With r2SCAN, we obtain for IrCoCrMo (Pmmm) a free-carrier plasma energy without interband screening of 5.60 eV, a smallest eigenvalue of the unscreened plasma frequency tensor of 4.79 eV, a solar absorptance of an opaque sample of 34 %, a daylight transmittance of a 10 nm film of 9 %, a width of the hyperbolic region of 0.00 eV and an average imaginary part of the interband relative permittivity (800–2500 nm) of 43. With r2SCAN+U, we obtain for Fe4CoZnO8 (F-43m) a zinc site moment of 0.03 μ_B, a cobalt site moment of -2.44 μ_B and an iron site moment of 4.01 μ_B. Calculations on In4SnBi (Pmmn) with r2SCAN yield a formation energy from the elements of 0.1 eV per atom. With r2SCAN, we obtain for AlTa2B6 (P6/mmm) an abs(CQ) for Al of 2.79 MHz, a highest nuclear quadrupole resonance frequency of aluminum of 0.838 MHz, an EFG tensor eigenvalue Vzz for B of 0.31 ×10²¹ V/m², an asymmetry parameter η of the B EFG tensor of 0.98, an abs(CQ) for B of 0.300 MHz and a highest nuclear quadrupole resonance frequency of boron of 0.172 MHz. With r2SCAN+rVV10 shifted to the HSE06 gap, we obtain for SbAs3Se6 (P21/m) a long-wavelength refractive index of 4.00, an ε∞ of 16.0, a refractive index at 589 nm of 4.81, a Δn(λ → ∞) of 0.794, a birefringence at 589 nm of 1.377 and a direct absorption edge (α = 1 μm⁻¹) of 1.11 eV. With r2SCAN, we obtain for Al9Cu3Mg (C2/m) a L* (CIELAB colour) of 92, a CIELAB a* of 0.00, a b* value of -1 and a metric chroma C*ab of 1. Calculations on W2Ti4C3P3 (C2/c) with r2SCAN yield an absorption cross section per particle volume (C_abs/V) for a small sphere immersed in water, 400 to 700 nm of 12 μm²/μm³ and an absorption cross section per particle volume (C_abs/V) for a small sphere immersed in water, 700 to 1350 nm of 4.8 μm²/μm³. Calculations on SnGaAsO6 (P-31c) with r2SCAN yield an electron occupation of the 2p subshell per oxygen atom of 5.0 and a centroid of the occupied O 2p PDOS (E_VBM = 0) of -2.67 eV. Calculations on C4H10N2O (P21/c) with r2SCAN+rVV10 shifted to the HSE06 gap yield a long-wavelength refractive index of 1.60, an ε∞ of 2.55, a refractive index at 589 nm of 1.61, a Δn(λ → ∞) of 0.102, a birefringence at 589 nm of 0.107 and an Abbe's number of 60. Calculations on MgSeO4 (Cmce) with r2SCAN yield a formation energy from the elements of -1.5 eV per atom. Measurements on MgSeO4 (phase not stated) find a formation enthalpy of -968.51 kJ/mol, or -1.673 eV/atom (298 K). Calculations on FeTaZr (Imma) with r2SCAN yield a worst-axis ρ0λ of 37.3 ×10⁻¹⁶ Ω m². With r2SCAN, we obtain for Fe3VHf2 (R-3m) a compression modulus of 134 GPa. Calculations on Cu4Pd2La3 (C2/m) with r2SCAN yield an EFG tensor eigenvalue Vzz for Pd of 8.74 ×10²¹ V/m², an asymmetry parameter η of the Pd EFG tensor of 0.52, an abs(CQ) for Pd of 139 MHz and a highest nuclear quadrupole resonance frequency of palladium of 39.9 MHz. Calculations on Sc20Si12C (P2/m) with r2SCAN yield a worst-axis ρ0λ of 53.7 ×10⁻¹⁶ Ω m². With r2SCAN, we obtain for IrBaGe2 (Cmcm) an electron occupation of the 5p subshell per barium atom of 6.0, a Ba 5p-band center vs. EF (occupied states) of -13.79 eV, an electron occupation of the 5d subshell per iridium atom of 8.2, an Ir 5d-band center vs. EF (occupied states) of -2.83 eV, an electron occupation of the 4s subshell per germanium atom of 1.5 and a Ge 4s-band center vs. EF (occupied states) of -8.55 eV. With r2SCAN, we obtain for SnBaF4 (Amm2) an electron m* (∥ a) of 0.50 m_e, an effective electron mass in the b direction of 0.62 m_e and an electron effective mass along [001] of 0.69 m_e. With r2SCAN, we obtain for ZrBaGe3O9 (P-6c2) an elastic shear modulus of 39.7 GPa, an E of 105 GPa, a Poisson ratio of 0.32, a ρ_calc of 4.47 g cm⁻³, a bulk modulus B of 94.7 GPa and an elastic anisotropy index Aᵁ of 0.05. Calculations on GaMnPt2 (P4/mmm) with r2SCAN yield a L* (CIELAB colour) of 74, a CIELAB a* of 3, a b* value of 0.00 and a metric chroma C*ab of 3. Calculations on Zn2Pd2La3Si4 (Immm) with r2SCAN yield an Im ε_inter at ħω = 0.5 eV of 47, an Im ε_inter at ħω = 0.75 eV of 37, an Im ε_inter at ħω = 1 eV of 27, an Im ε_inter at ħω = 1.25 eV of 21, an Im ε_inter at ħω = 1.5 eV of 16 and an Im ε_inter at ħω = 2 eV of 17. With r2SCAN, we obtain for Co2Ca2GeN (Immm) a formation energy from the elements of -0.6 eV per atom. With r2SCAN+rVV10, we obtain for Bi2Ba6AsN (P21/c) a single-crystal elastic constant C44 of 17.3 GPa, a single-crystal elastic constant C55 of 15.3 GPa, a single-crystal elastic constant C66 of 16.2 GPa, a single-crystal elastic constant C15 of 1.3 GPa, a single-crystal elastic constant C25 of 1.7 GPa and a single-crystal elastic constant C35 of -3.7 GPa. Calculations on SrMgSbI (R-3m) with r2SCAN+rVV10 yield a density-of-states mass of conduction electrons of 1.3 m_e, a NC (300 K) of 3.7e+19 cm^-3, a gap to the next-higher conduction band of 0.42 eV, a hole effective mass mh* of 1.0 m_e, an effective hole mass for density of states calculations of 2.2 m_e and a Nv at 300 K of 8.4e+19 cm^-3. Calculations on Pd3Ca2Ge (R-3m) with r2SCAN yield a worst-axis ρ0λ of 27.6 ×10⁻¹⁶ Ω m². With r2SCAN, we obtain for Au4Cu5Pd (P4/mmm) an Im ε_inter at ħω = 0.5 eV of 75, an Im ε_inter at ħω = 0.75 eV of 26, an Im ε_inter at ħω = 1 eV of 16, an Im ε_inter at ħω = 1.25 eV of 10, an Im ε_inter at ħω = 1.5 eV of 10 and an Im ε_inter at ħω = 2 eV of 9.6.